Simulation summary

crystal & symmetry & functional & result \\
\hline
Mg$_{3}$Pd$_{7}$P$_{2}$ & Cmmm, #65 & r2SCAN & ρλ along the worst axis 20.4 ×10⁻¹⁶ Ω m² \\
Bi$_{2}$GaS$_{4}$Cl & C2/m, #12 & r²SCAN+rVV10 & hole mass 4° off [101] 0.58 m0; hole effective mass along b 0.64 m0; hole mass 16° off [10−1] 4.8 m0 \\
Cu3BrCl3 & P63/m & r²SCAN+U+rVV10 & mean Cu Bader volume 14.3 Å3; mean Br Bader volume 32.2 Å3; mean Cl Bader volume 28.5 Å3 \\
MgGaAl & Pnma, #62 & r2SCAN & volume-specific absorption cross-section σ$_{abs}$/V of a small sphere in H₂O (400–700 nm) 6.0 μm²/μm³; volume-specific absorption cross-section σ$_{abs}$/V of a small sphere in H₂O (700–1350 nm) 3.2 μm²/μm³ \\
La$_{3}$IrPt$_{2}$ & C2/m, #12 & r2SCAN & E$_{form}$ -1.11 eV per atom \\
Sc$_{3}$Al$_{2}$B$_{2}$ & Cmmm, #65 & r2SCAN & Drude plasma energy ħΩ_p 2.80 eV; root-mean-square Fermi velocity 3.86 ×10⁵ m/s; ρ$_{0λ}$ product 26.8 ×10⁻¹⁶ Ω m²; smallest principal plasma frequency 1.48 eV; largest principal plasma frequency 3.76 eV; ρ$_{0λ}$ along the best axis 16.6 ×10⁻¹⁶ Ω m² \\
Sr$_{2}$Au$_{4}$GaAl$_{3}$ & P-4m2, #115 & r2SCAN & mean Sr Bader volume 18.7 Å3; mean Au Bader volume 31.9 Å3; mean Ga Bader volume 17.3 Å3; mean Al Bader volume 10.1 Å3 \\
LaTiSe$_{3}$ & Pnma, #62 & r2SCAN & hole effective mass along b 1.2 m0; a-axis hole mass m$_{h}$,a 14 m0; hole mass parallel to the c-axis 41 m0 \\
Na$_{6}$U$_{2}$Mo$_{4}$O$_{21}$ & P-1, #2 & r2SCAN & stiffness matrix element C$_{45}$ -7.4 GPa; stiffness matrix element C$_{46}$ -2.9 GPa; stiffness matrix element C$_{56}$ 2.3 GPa \\
GdCoIn5 & P4/mmm & r2SCAN & K$_{0}$ 72 GPa \\
MgAl$_{2}$B$_{28}$ & Cm, #8 & r2SCAN & hole effective mass along b 0.58 m0; hole mass 19° off the ab-plane normal 0.64 m0; hole effective mass at 19° from the a axis 2.9 m0 \\
PdAu$_{6}$Sn & Amm2, #38 & r2SCAN & CIE 1976 lightness 83; CIE 1976 a* coordinate 2; b* value 6; chroma in the CIE L*a*b* colour space 6 \\
RbPdVS$_{4}$ & I4/mcm, #140 & r²SCAN+rVV10 & K$_{0}$ 20 GPa \\
MnPd$_{2}$Au$_{3}$ & Fddd, #70 & r2SCAN & E$_{form}$ -0.25 eV per atom \\
NaMg2CoH8 & P-3m1 & r²SCAN shifted to the HSE06 gap & photon energy hν at the 1 per micron onset of direct absorption 3.87 eV; calculated absorption edge offset above E$_{g}$ 0.85 eV; photon energy hν at the 10 per micron onset of direct absorption 4.99 eV; optical absorption coefficient for vertical transitions at a wavelength of 589 nm 0.00 per μm; ideal solar conversion efficiency of a 0.5 micron thick PV cell without phonon-assisted absorption 0.1 % \\
HfPd$_{7}$Ga$_{2}$ & I4/mmm, #139 & r2SCAN & N(E$_{F}$) including spin-orbit coupling 0.35 per eV per atom \\